Computed values

Ti3RhGe2 [Immm]
functional: r²SCAN
Drude plasma energy ħΩ_p: 3.28 eV
√⟨v_F²⟩: 2.88 ×10⁵ m/s
electrical resistivity times electron MFP: 13.9 ×10⁻¹⁶ Ω m²
lowest Drude plasma frequency: 2.64 eV
largest principal plasma frequency: 3.97 eV
ρλ along the most favorable axis: 9.82 ×10⁻¹⁶ Ω m²

Rb2CuPu3O12 [P-1]
functional: r2SCAN+U
heat of formation: -2.2 eV per atom

Ag5BiF8 [I-4]
functional: r²SCAN
principal component of the electric field gradient at the bismuth site: 0.62 ×10²¹ V/m²
(Vxx − Vyy)/Vzz at the Bi site: 0.00
absolute value of eQV_zz/h at the bismuth nucleus: 6.35 MHz
highest nuclear quadrupole resonance frequency of bismuth: 1.06 MHz

Co2PdTe3 [P2_1/m]
functional: r2SCAN+rVV10
average volume per atom: 22 Å^3/atom

Sr(OH)Br·4H2O [P-1]
functional: r2SCAN+rVV10 shifted to the HSE06 gap
principal refractive index at 589 nm (33° from b): 1.60
refractive index at 589 nm normal to the ab plane: 1.61
refractive index at 589 nm for light polarized at 31° to a: 1.62

Y3InS [Pnma]
functional: r2SCAN+rVV10
average Y Bader charge: 1.35 e
average In Bader charge: -2.22 e
average S Bader charge: -1.84 e

ZnAlSb2 [I-42d]
functional: r2SCAN+rVV10
reflectivity (450 nm): 28 %
reflectivity (550 nm): 14 %
reflectivity (633 nm): 11 %
reflectivity (650 nm): 14 %

Ag4Zn5Al2 [P2/m]
functional: r²SCAN
electronic DOS at the Fermi energy: 0.25 per eV per atom

Bi3GaS6 [Cmc2_1]
functional: r2SCAN+rVV10
heat of formation: -0.5 eV per atom

TaNi9Ge2 [P4/mmm]
functional: r²SCAN
heat of formation: -0.3 eV per atom

C4H14I6N2Pb [P2_1/c]
functional: r2SCAN+rVV10 shifted to the HSE06 gap
refractive index at 589 nm at 28° to the c axis: 2.11
RI at 589 nm (along b): 2.16
refractive index at 589 nm for light polarized at 20° to a: 2.25

Ag2Te2S5 [Ima2]
functional: r2SCAN+rVV10
average volume per atom: 25 Å^3/atom

ScCrNi4 [F-43m]
functional: r²SCAN
absorption cross section per particle volume (C_abs/V) for a small sphere immersed in water, 400 to 700 nm: 18 μm²/μm³
absorption cross section per particle volume (C_abs/V) for a small sphere immersed in water, 700 to 1350 nm: 3.9 μm²/μm³

AcMo(PO4)2 [P-3]
functional: r2SCAN+U shifted to the HSE06 gap
refractive index perpendicular to the c axis at 589 nm: 1.83
c-axis refractive index at 589 nm: 1.86

KBe2B2O4(BO3) [Pmn21]
functional: r²SCAN
heat of formation: -2.7 eV per atom

ThCr2Si2-type BaRh2As2
functional: r²SCAN
C11: 150 GPa
C12: 56.0 GPa
C13: 59.2 GPa
C33: 103 GPa
C44: 34.8 GPa
C66: 72.5 GPa

Rb2LiAsI6 [I4]
functional: r2SCAN+rVV10
average volume per atom: 38 Å^3/atom

Ta3CoGa2C [Fd-3m]
functional: r²SCAN
electronic DOS at the Fermi energy: 0.37 per eV per atom

NiCo3F8 [P1]
functional: r2SCAN+U
C44: 14.0 GPa
C55: 13.8 GPa
C66: 7.8 GPa
C14: 5.9 GPa
C15: -0.1 GPa
C16: 0.3 GPa

MgAl2Ge2 [P-3m1]
functional: r²SCAN
electronic DOS at the Fermi energy: 0.091 per eV per atom

Mg4AuBi [P4/mmm]
functional: r²SCAN
reflectivity (450 nm): 49 %
reflectivity (550 nm): 41 %
reflectivity (633 nm): 37 %
reflectivity (650 nm): 37 %

Ra2EuMoO6 [Fm-3m]
functional: r²SCAN
magnitude of the spin contribution to the europium magnetic moment in the presence of SOC: 6.29 μB
magnitude of the spin contribution to the molybdenum magnetic moment in the presence of SOC: 0.27 μB
total spin magnetic moment with spin-orbit coupling: 6.97 μB per formula unit

Fe2ScO2(BO3) [Pbam]
functional: r2SCAN+U
spin splitting between the valence band edges: 0.16 eV
energy of the other spin channel's band edge above the conduction band minimum: 0.21 eV

Y2MnGa3 [P6_3/mmc]
functional: r2SCAN with spin–orbit coupling
magnetocrystalline anisotropy energy per unit volume: 0.16 MJ/m³
E_MCA: 0.12 meV per magnetic atom
anisotropy field Ba: 1.2 T
hardness parameter κ: 1.29
theoretical limit of the magnetic energy product (BH)_max: 24 kJ/m³
magnetization due to electron spin: 0.35 T